Simulation summary

Compound & Symmetry & System & Theory & Remark & Result \\
\hline
GaN (gallium nitride) & - & N_i–Al_Ga, charge +2, C1 symmetry, local vibrational mode: the 5th highest of 8, in a phonon gap & r2SCAN & its lab check passed, but had no case like this & harmonic ¹⁴N → ¹⁵N isotope shift for the defect N atom -3.2 cm^-1 \\
2H-molybdenum disulfide & - & H_i–F_S, 2H polytype, at the measured lattice, charge -1, Cs symmetry, local vibrational mode: the highest of 4 & r2SCAN & - & Δω_harm (H→D at the defect) -355.6 cm^-1; harmonic isotopic frequency ratio ω_H/ωD (D substituted for the H atom of the defect) 1.405 \\
A-lanthanum oxide & - & Si_La–Al_La, charge -1, C1 symmetry, local vibrational mode: the 6th highest of 7, mainly a stretch of O-Al & r2SCAN & its lab check passed, but had no case like this; the structure may be metastable in r2SCAN & harmonic wavenumber shift Δν for ¹⁸O-for-¹⁶O substitution at one oxygen atom 1.82 Å from the defect's aluminum -11.9 cm^-1 \\
alpha-tin monoxide & P4/nmm & H_i–N_O, charge 0, C1 but nearly Cs symmetry, local vibrational mode: the highest of 4, mainly a stretch of N-H & r2SCAN & - & Δω_harm (H→D at the defect) -889.2 cm^-1; harmonic isotopic frequency ratio ω_H/ωD (D substituted for the H atom of the defect) 1.369; harmonic ¹⁴N → ¹⁵N isotope shift for the defect N atom -7.2 cm^-1 \\
AlAs (aluminum arsenide) & - & O_As–C_As, charge 0, Cs symmetry, local vibrational mode: the 12th highest of 12 found about its light atoms, in a phonon gap & r2SCAN & its lab check passed, but had no case like this; further local modes may be missing & harmonic wavenumber shift Δν on substituting ¹⁸O for ¹⁶O at the defect's oxygen site -1.7 cm^-1 \\
bixbyite indium oxide & - & O_i–Mo_In, charge +1, C1 symmetry, local vibrational mode: the 6th highest of 6, mostly of atoms other than the defect's O, in a phonon gap & r2SCAN & its lab check passed, but had no case like this & harmonic wavenumber shift Δν on substituting ¹⁸O for ¹⁶O at the defect's oxygen site -1.3 cm^-1 \\
zinc-blende SiGe & F-43m & Sn on Ge's site next to interstitial F, an ordered alloy, charge -1, C3v symmetry, local vibrational mode: the highest of 3, mainly a stretch of Si-F & r2SCAN & may depend on the cell's size and k-points & isotopic shift Δν in the harmonic approximation (³⁰Si relative to ²⁸Si at a site 1.80 Å from the F of the defect) -4.0 cm^-1 \\
InP (indium phosphide) & - & Si_In–O_P, charge 0, Cs symmetry, local vibrational mode: the 7th highest of 8, in a phonon gap & r2SCAN & its lab check passed, but had no case like this & harmonic wavenumber shift Δν on substituting ¹⁸O for ¹⁶O at the defect's oxygen site -3.5 cm^-1; Δω_harm (²⁸Si→³⁰Si at defect Si) -0.9 cm^-1 \\
rhombohedral perovskite lanthanum aluminate & - & H_i–Si_Al, charge 0, C1 symmetry, local vibrational mode: the 3rd highest of 3 & r2SCAN & may depend on the cell's size and k-points & Δω_harm (H→D at the defect) -315.3 cm^-1; harmonic isotopic frequency ratio ω_H/ωD (D substituted for the H atom of the defect) 1.347; harmonic wavenumber shift Δν for ¹⁸O-for-¹⁶O substitution at one oxygen atom 1.73 Å from the defect's silicon -3.0 cm^-1 \\
CuAu-I ordered InGaAs2 & - & H_i–S_As, In and Ga in alternate (001) planes (the real alloy is mostly random), charge 0, Cs symmetry, local vibrational mode: the 3rd highest of 5, a bend or wag of H across its bond to Ga & r2SCAN & - & Δω_harm (H→D at the defect) -201.3 cm^-1; harmonic isotopic frequency ratio ω_H/ωD (D substituted for the H atom of the defect) 1.406 \\
GaAs (gallium arsenide) & - & O_As–B_Ga, charge -1, Cs symmetry, local vibrational mode: the highest of 4, mainly a stretch of O-B & r2SCAN & - & ¹¹B→¹⁰B isotope shift of the harmonic frequency for the defect's B atom 39.1 cm^-1; harmonic wavenumber shift Δν on substituting ¹⁸O for ¹⁶O at the defect's oxygen site -29.4 cm^-1 \\
ZnSe (zinc selenide) & - & H_i–Al_Zn, charge 0, C3v symmetry, local vibrational mode: the 2nd highest of 3, a bend or wag of H across its bond to Al, 2-fold degenerate & r2SCAN & - & Δω_harm (H→D at the defect) -235.2 cm^-1; harmonic isotopic frequency ratio ω_H/ωD (D substituted for the H atom of the defect) 1.404 \\
fluorite calcium fluoride & - & H_i–F_i, charge 0, C3v symmetry, local vibrational mode: the 2nd highest of 4, a bend or wag of H across its bond to F, 2-fold degenerate & r2SCAN & - & Δω_harm (H→D at the defect) -329.1 cm^-1; harmonic isotopic frequency ratio ω_H/ωD (D substituted for the H atom of the defect) 1.396 \\
4H-silicon carbide & - & N_i–Si_C, 4H polytype, charge +1, C1 symmetry, local vibrational mode: the 5th highest of 5, in a phonon gap & r2SCAN & its lab check passed, but had no case like this & Δω_harm (²⁸Si→³⁰Si at defect Si) -4.0 cm^-1 \\
MgO (magnesium oxide) & - & H_i–Al_Mg, charge 0, Cs symmetry, local vibrational mode: the 4th highest of 4, mainly a stretch of O-Al & r2SCAN & its lab check passed, but had no case like this; may lie within the host's longitudinal optical band & harmonic wavenumber shift Δν for ¹⁸O-for-¹⁶O substitution at one oxygen atom 1.79 Å from the defect's aluminum -10.5 cm^-1 \\
C (carbon) & Fd-3m & B_C–Al_C, charge +1, nearly C3v symmetry, local vibrational mode: the highest of 2 & r2SCAN & - & ¹¹B→¹⁰B isotope shift of the harmonic frequency for the defect's B atom 21.3 cm^-1 \\
2H-tungsten diselenide & P63/mmc & O_Se–Nb_W, 2H polytype, at the measured lattice, charge -1, Cs symmetry, local vibrational mode: the 2nd highest of 5 & r2SCAN & - & harmonic wavenumber shift Δν on substituting ¹⁸O for ¹⁶O at the defect's oxygen site -26.8 cm^-1 \\
wurtzite ZnO & P63mc & N on O's site next to Na on Zn's site, charge +4, C1 symmetry, local vibrational mode: the 2nd highest of 5 found about its light atoms, mainly a stretch of O-N & r2SCAN & its lab check passed, but had no case like this; further local modes may be missing & harmonic ¹⁴N → ¹⁵N isotope shift for the defect N atom -26.4 cm^-1; harmonic wavenumber shift Δν for ¹⁸O-for-¹⁶O substitution at one oxygen atom 1.27 Å from the defect's nitrogen -24.6 cm^-1 \\
Ge (germanium) & - & V_Ge–C_Ge, at the measured lattice, charge -3, C3v symmetry, local vibrational mode: the only one, 2-fold degenerate & r2SCAN & a nearby empty level may soften the modes too much & ¹²C→¹³C isotope shift of the harmonic frequency for the defect's C atom -23.2 cm^-1 \\
HfO2 & Pca21 & Ti on Hf's site next to interstitial O, charge 0, at a 3-fold site of O, C1 symmetry, local vibrational mode: the only one, mainly a stretch of O-O & r2SCAN & its lab check passed, but had no case like this; the structure may be metastable in r2SCAN & harmonic wavenumber shift Δν on substituting ¹⁸O for ¹⁶O at the defect's oxygen site -26.2 cm^-1; harmonic ¹⁶O → ¹⁸O isotope shift for an O atom 1.44 Å from the defect O atom -25.5 cm^-1 \\
anatase (titanium dioxide) & - & H_i–Y_Ti, charge 0, C1 but nearly Cs symmetry, local vibrational mode: the highest of 2, mainly a stretch of O-H & r2SCAN & - & Δω_harm (H→D at the defect) -992.0 cm^-1; harmonic isotopic frequency ratio ω_H/ωD (D substituted for the H atom of the defect) 1.375; harmonic wavenumber shift Δν for ¹⁸O-for-¹⁶O substitution at one oxygen atom 0.97 Å from the defect's hydrogen -11.4 cm^-1 \\
cubic Sc2O3 & Ia-3 & Mg on Sc's site next to interstitial H, charge 0, C1 symmetry, local vibrational mode: the highest of 3, mainly a stretch of O-H & r2SCAN & rough, as the stretch pulls hard on its neighbours & Δω_harm (H→D at the defect) -759.8 cm^-1; harmonic isotopic frequency ratio ω_H/ωD (D substituted for the H atom of the defect) 1.367; harmonic wavenumber shift Δν for ¹⁸O-for-¹⁶O substitution at one oxygen atom 1.01 Å from the defect's hydrogen -10.4 cm^-1 \\
AlN (aluminum nitride) & - & N_i–N_i, charge -2, Cs symmetry, local vibrational mode: the highest of 2 & r2SCAN & - & Δω_harm (¹⁴N → ¹⁵N at both defect N sites) -21.8 cm^-1; ¹⁴N → ¹⁵N isotope shift of the harmonic frequency for an N atom 1.52 Å from the defect N atom -7.7 cm^-1 \\
GaP (gallium phosphide) & - & O_P–Mg_Ga, charge -2, Cs symmetry, local vibrational mode: the 2nd highest of 4, shared by the defect's O and Mg & r2SCAN & - & harmonic wavenumber shift Δν on substituting ¹⁸O for ¹⁶O at the defect's oxygen site -20.4 cm^-1; ²⁴Mg → ²⁶Mg isotope shift of the harmonic frequency (defect Mg atom substituted) -4.3 cm^-1 \\
rutile germanium dioxide & P42/mnm & N_O–F_O, charge 0, C2v symmetry, local vibrational mode: the highest of 2 & r2SCAN & its lab check passed, but had no case like this; may lie within the host's longitudinal optical band & harmonic ¹⁴N → ¹⁵N isotope shift for the defect N atom -24.7 cm^-1 \\
monoclinic ZrO2 & P21/c & C on O's site next to Sr on Zr's site, charge -2, at a 4-fold site of O, C1 symmetry, local vibrational mode: the only one, an asymmetric Zr-C-Zr stretch & r2SCAN & its lab check passed, but had no case like this; the structure may be metastable in r2SCAN & ¹²C→¹³C isotope shift of the harmonic frequency for the defect's C atom -27.8 cm^-1 \\
2H-tungsten disulfide & P63/mmc & H_i–V_W, 2H polytype, at the measured lattice, charge -2, Cs symmetry, local vibrational mode: the 3rd highest of 3, a bend or wag of H across its bond to S & r2SCAN & - & Δω_harm (H→D at the defect) -188.5 cm^-1; harmonic isotopic frequency ratio ω_H/ωD (D substituted for the H atom of the defect) 1.376; harmonic isotope shift for ³²S → ³⁴S at an S atom 1.35 Å from the defect's H -0.7 cm^-1 \\
cubic yttrium oxide & - & Si_Y–Si_Y, charge +2, C1 symmetry, local vibrational mode: the 7th highest of 8, mainly a stretch of O-Si & r2SCAN & its lab check passed, but had no case like this & harmonic isotope shift for ²⁸Si → ³⁰Si at both Si atoms of the defect -5.2 cm^-1; harmonic wavenumber shift Δν for ¹⁸O-for-¹⁶O substitution at one oxygen atom 1.69 Å from the defect's silicon -20.6 cm^-1 \\
beta-Ga2O3 & C2/m & Si on Ga's site next to Zn on Ga's site, charge 0, at a 4-fold site of Ga, C1 symmetry, local vibrational mode: the highest of 4, mainly a stretch of O-Si & r2SCAN & its lab check passed, but had no case like this & Δω_harm (²⁸Si→³⁰Si at defect Si) -11.8 cm^-1; harmonic wavenumber shift Δν for ¹⁸O-for-¹⁶O substitution at one oxygen atom 1.62 Å from the defect's silicon -27.7 cm^-1 \\